{"formula": "a shorted capacitor of polar (Pca21) Hf0.5Zr0.5O2 (111) between Rh(111) electrodes", "case": "6 cation planes thick, ordered alloy, fcc Rh strained to fit the film, abrupt single-domain model, polarization counted from cubic fluorite, with 1/2 O removed and 1/2 N added for each outermost cation at its top interface, polarized away from the top interface, at the interface that the polarization points away from", "xc": "r²SCAN+rVV10", "remark": "not checked against measurements", "interface distance d from the film's terminal cations to the electrode's first atomic layer [Å]": 2.72, "interface-plane rumpling on the electrode side [Å]": 0.23, "electrode Bader charge (half nearest the interface) [e/nm²]": 1.31, "average net charge on the film's outermost nitrogen atoms from Bader analysis [e]": -1.18, "average net charge on the film's outermost oxygen atoms from Bader analysis [e]": -1.27, "greatest out-of-plane protrusion of the film's N atoms past its interfacial cation layer [Å]": 1.46}